{"compound": "orthorhombic HgZnO2", "space_group": "No. 33", "method": "r2SCAN meta-GGA", "field gradient Vzz (Hg) [×10²¹ V/m²]": -64.0, "field gradient's asymmetry (Hg)": 0.09, "quadrupole coupling size (Hg) [MHz]": 599, "highest NQR line (Hg) [MHz]": 300}
{"compound": "monoclinic Ba2LaTaO6", "space_group": "No. 12", "system": "Cr substituting for Ta, in the growth that favours it most", "method": "r2SCAN with HSE06 band edges", "formation energy with Fermi level at valence band top (charge +1) [eV]": 0.15, "formation energy with Fermi level at valence band top (charge 0) [eV]": 1.65}
{"compound": "orthorhombic URuSi", "space_group": "No. 62", "method": "r2SCAN meta-GGA", "field gradient Vzz (Ru) [×10²¹ V/m²]": 3.20, "field gradient's asymmetry (Ru)": 0.50, "quadrupole coupling size (Ru) [MHz]": 35.6, "highest NQR line (Ru) [MHz]": 10.2, "field gradient Vzz (Si) [×10²¹ V/m²]": 1.67, "field gradient's asymmetry (Si)": 0.88}
{"compound": "triclinic Li4FeN2 (lithium nitridoferrate(II))", "space_group": "No. 2", "method": "r2SCAN meta-GGA", "hole mass (at 21° from [01−1]) [m_e]": 4.0, "hole mass (at 16° from the normal to the bc plane) [m_e]": 6.5, "hole mass (at 6° from [011]) [m_e]": 21}
{"compound": "MgIn14Bi", "space_group": "Amm2", "method": "r2SCAN meta-GGA", "energy above hull [meV/atom]": 53}
{"compound": "orthorhombic NbFeNiRh", "space_group": "No. 47", "method": "r2SCAN + SOC", "orbital moments (spins along c, Ni) [μB]": 0.007, "orbital moments (spins along c, Rh) [μB]": 0.012}
{"compound": "Pt(001) on SiO2(0001) (quartz structure)", "method": "r2SCAN+rVV10", "spacing [Å]": 2.99}
{"compound": "rhombohedral Ce2H4Se", "space_group": "No. 166", "method": "r2SCAN meta-GGA", "formation energy [eV per atom]": -1.10}
{"compound": "Lu2Ru1.25Ti0.75O7", "space_group": "No. 227", "system": "statistically disordered mixed crystal", "method": "r2SCAN meta-GGA", "net spin moment [μB/atom]": 0.00}
{"compound": "monoclinic Mn2TiS4", "space_group": "No. 12", "method": "r2SCAN + SOC", "magnetic anisotropy energy [meV per magnetic atom]": 0.042}
{"compound": "orthorhombic HfO2 (hafnium oxide)", "space_group": "No. 29", "system": "Al interstitial, in the growth that favours it most", "method": "r2SCAN with HSE06 band edges", "formation energy with Fermi level at valence band top (charge +1) [eV]": 0.94}
{"compound": "cubic BaLa2O4", "space_group": "No. 227", "system": "La antisite on the Ba site, in the growth that favours it most", "method": "r2SCAN with HSE06 band edges", "remark": "further charges may be stable", "formation energy with Fermi level in mid gap [eV]": -0.89}